* InGaZnO₄ quenched into the amorphous state at 270 K ps⁻¹, O atom (neighbours In at 2.07 Å (which has 6 O), In at 2.07 Å (4 O), In at 2.17 Å (6 O); 3.09 Å from the defect) at an O vacancy (charge +1; the missing O was bonded to 1 In, 1 Ga and 2 Zn; nearest metals Ga at 1.9 Å, In at 2.2 Å, Zn at 2.4 Å, Zn at 2.6 Å and Ga at 3.4 Å): r2SCAN (remark: not checked against measurements; a learned potential made the glass; this form is never the stable one in HSE06) isotropic hyperfine interaction constant of the ¹⁷O nucleus -36.0 MHz, smallest-magnitude principal value of the ¹⁷O hyperfine tensor -26.8 MHz, ¹⁷O hyperfine tensor eigenvalue of second-largest magnitude -27.5 MHz, largest-magnitude principal component of the oxygen-17 hyperfine interaction -53.8 MHz
* splitting of Mo(CH₂CHCH₂)₂* into co-products Mo(CH₂CHCH₂)* and CH₂CHCH₂* on the (110) face of molybdenum: harmonic transition-state theory on RPBE//rev-vdW-DF2 200 °C forward rate constant, log10(k/s⁻¹) 3.9, 300 °C forward rate constant, log10(k/s⁻¹) 5.6, 400 °C forward rate constant, log10(k/s⁻¹) 6.7, log10 kb (s⁻¹ per site, unit coverages) at 300 °C 7.2
* the reaction MoF6* → MoF5* + F* on Si-terminated tetragonal MoSi2(112) precovered with 16.9 Si per nm², 1.24 nm² cell: harmonic transition-state theory on r²SCAN+rVV10//rev-vdW-DF2 (remark: the same calculation in rev-vdW-DF2 missed its lab check on clean surfaces' barriers; the layer has a lower arrangement that the search missed; the surface itself rearranges; counts from the reactant's rearranged layer; only an estimate, as no saddle converged; further bonds break past the saddle) base-10 logarithm of the reactive sticking coefficient at 300 °C 0.0
* isolated Cl adatom on the clean (001) surface of tetragonal β-Mo₂N-type W₂N: rev-vdW-DF2 (remark: the surface is metastable, as it has a lower form) d_min(adatom–W) at the lowest-energy adsorption site 2.53 angstrom, adatom height at the lowest-energy site, relative to the outermost atom of the clean surface 1.81 angstrom, q_Bader at the most stable adsorption site -0.60 e, abs(ms) of the adatom from Hirshfeld partitioning, lowest-energy adsorption site 0.00 μB
* initially bare Si(100), with buckled dimers (p(2×2)), then modified (added HF: 5.1 per nm²), recoil ejection of SiF2 from the surface, kick along the outward normal to the group SiF2 as a whole, which has 2 Si-Si bonds to the surface and whose Si lies 1.37 Å below the highest atom, 1.18 nm² cell at 0 K: r2SCAN (remark: Bader's method divides the host's own bonds unreliably) q(Si) of the kicked atom (Bader partitioning, before recoil) 1.43 e, average net atomic charge (Bader) per Si atom bonded to it before the recoil is applied 0.08 e
* polar orthorhombic (Pca21) HfO2 with Ni on 3.12% of the cation sites and compensating vacancies on 1.56% of the O sites, stress-free, one quasi-random Hf31NiO63 cell, uniform polarization reversal with oxygen crossing the cation planes, through Pbcm: r²SCAN+rVV10 (remark: not checked against measurements) barrier height for polarization switching 165.2 meV per formula unit, energy of the polarization-reversed state with respect to the starting state, for a fixed dopant arrangement 0.0 meV per formula unit, half of the polarisation reversal 2P_s along the c-axis 67.5 μC/cm²
* gas-phase reaction [Hf(SiH3)4]2 → 2 Hf(SiH3)4: a collision-limit estimate on r²SCAN-D4//PBE0-D3(BJ) (remark: not checked against measurements) maximum possible log10 k∞ at 200 °C, k∞ in s⁻¹ -24.9, maximum possible log10 k∞ at 300 °C, k∞ in s⁻¹ -16.1, maximum possible log10 k∞ at 400 °C, k∞ in s⁻¹ -10.0
* Ru_Rh in Rh(110) (site depth 1.2 Å): rev-vdW-DF2 (remark: this method missed its lab check on pure metals) energy to replace one rhodium atom with ruthenium using the elemental solids as reservoirs 0.03 eV, segregation energy ΔE_seg referenced to a like site 5.2 Å beneath the surface (negative values favour this site) 0.00 eV